Calculated properties

Formula & System & Functional & Remark & Minimum Cl-Hf distance between adsorbate Cl and surface Hf [Å] & Largest change in Si–Cl bond distance upon adsorption [Å] \\
\hline
SiMe3Cl adsorbed on hydroxylated monoclinic HfO2(-111), with 2.3 terminal OH and 2.3 bridging OH per nm² & coverage 0.76 per nm², intact & r2SCAN+rVV10 & at best metastable, as a reacted form is lower in r2SCAN+rVV10 & 2.85 & 0.059 \\